Calculated properties

ωB97M-V//r2SCAN+rVV10 gives the reaction N-H* + TiBr4 → N-TiBr3* + HBr on amorphous Si3N4 with 4.3 NH2 and 4.3 NH per nm² (1.16 nm² cell) (remark: r2SCAN+rVV10 missed its lab check on barriers; its edge-sharing tetrahedra may be unusually reactive; one patch of a glass that a learned potential made; the saddle may be that of another motion; the slab has a lower form) a transition-state energy (relative to the separated reactants) of -0.46 eV.